DFT results

## spinel Lu$_{2}$MgSe$_{4}$
r²SCAN results
modulus of elasticity in shear: 23 GPa
elastic modulus: 61 GPa

## Ti$_{3}$VN$_{4}$ (Pm-3m)
PBEsol results
modulus of elasticity in shear: 200 GPa
elastic modulus: 491 GPa

## FeCN$_{3}$H$_{6}$Se$_{2}$ (P-1)
r²SCAN+rVV10 results
modulus of elasticity in shear: 6 GPa
elastic modulus: 16 GPa

## K$_{3}$MoN$_{3}$ (Cmcm)
r²SCAN results
modulus of elasticity in shear: 27 GPa
elastic modulus: 70 GPa

## HfTa$_{2}$CoB$_{3}$ (Cmcm)
r²SCAN results
modulus of elasticity in shear: 182 GPa
elastic modulus: 437 GPa

## ThMn2Ni3 (Cmmm)
r²SCAN results
modulus of elasticity in shear: 60 GPa
elastic modulus: 156 GPa

## Y2SbS3 (P-3m1)
r²SCAN+rVV10 results
modulus of elasticity in shear: 17 GPa
elastic modulus: 43 GPa

## CrTiMoO6 (P21/c)
r²SCAN+U results
modulus of elasticity in shear: 104 GPa
elastic modulus: 270 GPa